| crystal | symmetry | functional | number of electrons in occupied 3p states per K atom | barycentre of the filled part of the K 3p band referenced to the Fermi energy [eV] | number of electrons in occupied 4d states per Y atom | number of electrons in occupied 6d states per Pa atom | number of electrons in occupied 5f states per Pa atom | barycentre of the filled part of the Pa 5f band referenced to the Fermi energy [eV] |
|---|---|---|---|---|---|---|---|---|
| K2YPaSe4 | P2/m | r2SCAN+rVV10 | 6.0 | -15.39 | 1.8 | 2.4 | 1.9 | -0.86 |